Calculated properties

Q: What does DFT-r2SCAN give for a vacancy of Si in 3C-SiC (space group F-43m) (in its lowest form at each charge) (remark: the spin is unsure; not checked against measurements)?
A: The (0/-1) thermodynamic transition level above the valence band edge is 0.99 eV, the pressure coefficient of ε(0/-1) − EV is -6 meV/GPa and the pressure coefficient of EC − ε(0/-1) is 3 meV/GPa.

Q: What does rev-vdW-DF2 give for Nb on W's site beside N on Se's site in free-standing monolayer 2H-WSe2 (remark: such values missed their lab check)?
A: The (0/-1) thermodynamic transition level above the valence band edge is 0.67 eV, the (0/-1) thermodynamic transition level below the conduction band edge is 0.93 eV, the charge-state transition energy E(0/-1) on the absolute vacuum scale is -4.65 eV, the (-1/-2) thermodynamic transition level above the valence band edge is 1.60 eV, the (-1/-2) thermodynamic transition level below the conduction band edge is 0.00 eV and the charge-state transition energy E(-1/-2) on the absolute vacuum scale is -3.71 eV.

Q: What does DD-r2SCAN give for the point defect Sn_Zr in m-ZrO2 (in its lowest form at each charge) (remark: not checked against measurements)?
A: The (0/-2) thermodynamic transition level above the valence band edge is 5.01 eV, the pressure coefficient of ε(0/-2) − EV is 51 meV/GPa and the pressure coefficient of EC − ε(0/-2) is -50 meV/GPa.

Task: estimate the DFT-HSE06 result for free-standing 2H-MoSe2 monolayer containing Mn_Mo beside V_Se (remark: such values missed their lab check).
Answer: (+1/0) thermodynamic transition level above the valence band edge 0.23 eV, (+1/0) thermodynamic transition level below the conduction band edge 1.74 eV, charge-state transition energy E(+1/0) on the absolute vacuum scale -5.49 eV, (0/-1) thermodynamic transition level above the valence band edge 1.30 eV, (0/-1) thermodynamic transition level below the conduction band edge 0.67 eV and charge-state transition energy E(0/-1) on the absolute vacuum scale -4.42 eV

Task: estimate the HSE06 + a hydrogenic model with r2SCAN's band mass result for interstitial Zn in In4AsP3 (space group P-43m) (an ordered alloy) (remark: a lower state may be missing; not converged with the cell's size; this method missed its lab check).
Answer: (+1/0) thermodynamic transition level above the valence band edge 1.15 eV and (+1/0) thermodynamic transition level below the conduction band edge 0.00 eV

Task: estimate the DFT-HSE06 result for N on O's site in amorphous In-Ga-Zn oxide (In:Ga:Zn = 2:1:1) (at an O site originally bonded to Ga at 1.79 Å, Zn at 1.93 Å, In at 2.08 Å) (remark: a learned potential made the glass; not checked against measurements, and a related check on crystals missed; one site in one model).
Answer: (+1/-1) thermodynamic transition level above the valence band edge 2.03 eV

Task: estimate the DD-r2SCAN result for the point defect Cd_Mg in MgO (space group Fm-3m, cubic) (in its lowest form at each charge) (remark: not checked against measurements).
Answer: (+1/0) thermodynamic transition level above the valence band edge 1.07 eV, pressure coefficient of ε(+1/0) − EV 4 meV/GPa and pressure coefficient of EC − ε(+1/0) 60 meV/GPa

Q: What does DFT-HSE06 give for the point defect Pd_In in zinc-blende InP (space group F-43m, cubic) (remark: less sure for a partly filled d or f shell; a charge may not be stable)?
A: The (-1/-2) thermodynamic transition level above the valence band edge is 1.25 eV and the (-1/-2) thermodynamic transition level below the conduction band edge is 0.17 eV.

Q: What does DD-RSH-CAM give for the point defect B_i in monoclinic HfO2 (remark: a lower state may be missing; this method missed its lab check)?
A: The (+3/+1) thermodynamic transition level above the valence band edge is 4.63 eV, the (+3/+1) thermodynamic transition level below the conduction band edge is 2.15 eV, the (+1/-1) thermodynamic transition level above the valence band edge is 5.66 eV and the (+1/-1) thermodynamic transition level below the conduction band edge is 1.12 eV.

Q: What does G0W0 from r2SCAN + r2SCAN relaxation energies give for the point defect As_S in zinc-blende CdS (remark: a charge may not be stable; may be too deep; not converged with the cell's size; not checked against measurements)?
A: The (+3/+2) thermodynamic transition level above the valence band edge is 0.54 eV.

Q: What does r2SCAN+rVV10 with spin–orbit coupling give for Sn-site Ge in free-standing SnO single layer (remark: an unsure charge correction; such values missed their lab check)?
A: The (-1/-2) thermodynamic transition level above the valence band edge is 3.72 eV, the (-1/-2) thermodynamic transition level below the conduction band edge is -0.31 eV, the charge-state transition energy E(-1/-2) on the absolute vacuum scale is -2.14 eV, the (+2/0) thermodynamic transition level above the valence band edge is 0.14 eV, the (+2/0) thermodynamic transition level below the conduction band edge is 3.27 eV and the charge-state transition energy E(+2/0) on the absolute vacuum scale is -5.72 eV.

Q: What does DFT-r2SCAN give for the point defect Sc_Si in Si-I (net spin 1 μB at charge 0 and 0 μB at charge -1) (remark: this method missed its lab check)?
A: The (0/-1) thermodynamic transition level above the valence band edge is 0.19 eV and the (0/-1) thermodynamic transition level below the conduction band edge is 0.58 eV.

Task: estimate the DFT-HSE06 result for As_C–V_C in C (space group Fd-3m, cubic) (in its lowest form at each charge).
Answer: (0/-1) thermodynamic transition level above the valence band edge 1.34 eV, pressure coefficient of ε(0/-1) − EV 0 meV/GPa and pressure coefficient of EC − ε(0/-1) 6 meV/GPa

Q: What does DD-r2SCAN give for Sc_Ga–H_i in wurtzite GaN (net spin 1 μB at charge 0 and 0 μB at charge -1) (remark: one charge is never the lowest (negative U); the pair isn't bound at some charges)?
A: The (0/-1) thermodynamic transition level above the valence band edge is 1.81 eV and the (0/-1) thermodynamic transition level below the conduction band edge is 1.88 eV.

Q: What does DD-r2SCAN give for Ru on Ga's site in zinc-blende GaAs (space group F-43m) (net spin 0 μB at charge +1 and 1 μB at charge 0)?
A: The (+1/0) thermodynamic transition level above the valence band edge is 0.63 eV and the (+1/0) thermodynamic transition level below the conduction band edge is 0.72 eV.

Task: estimate the r2SCAN+rVV10 on r2SCAN geometries result for amorphous silicon oxycarbide with 9% C and without H, containing one interstitial Ru atom (mean over cells' lowest sites) (remark: not checked against measurements; the glass is a bond-switching model).
Answer: (+2/+1) thermodynamic transition level above the valence band edge 0.92 eV, (+1/0) thermodynamic transition level above the valence band edge 1.72 eV and (0/-1) thermodynamic transition level above the valence band edge 3.60 eV